Crystal & Case & Method & Theoretical electronic band gap (at the transition state) [eV] \\
\hline
polar Pca2₁ orthorhombic Hf₀.₅Zr₀.₅O₂ & (111) film at -1% biaxial strain, one quasi-random Hf16Zr16O64 cell, lowest unconstrained path found for polarization reversal in 32 formula units & HSE06 on r²SCAN+rVV10 geometries & 5.81 \\